Computed values

DFT-r2SCAN predicts that an O atom (bonded to 2 In, 1 Ga and 1 Zn; 3.13 Å from the defect) at an O vacancy (charge +2; the missing O was bonded to 2 In and 1 Ga; nearest metals Ga at 2.4 Å, In at 2.5 Å, In at 2.5 Å, Ga at 3.0 Å and Zn at 3.1 Å) in amorphous InGaZnO<sub>4</sub> (remark: not checked against measurements; a learned potential made the glass; without the cell's charged background, about 0.2 eV higher per unit of positive charge; with the core hole its sign may differ) has an initial-state O 1s binding-energy shift (relative to its element's mean in the defect-free film) of -0.07 eV and an initial-state O 1s binding-energy shift (relative to the same atom without the defect) of 0.26 eV.